{"formula": "Ag2InGaTe4", "sg": "I-4", "xc": "derived from G0W0@HSE06", "band gap increase from HSE06 to G0W0 [eV]": 0.24}
{"formula": "NiK2H5", "sg": "P4/mmm, tetragonal", "xc": "DFT (r2SCAN)", "modulus of elasticity in shear [GPa]": 18, "Young modulus [GPa]": 43}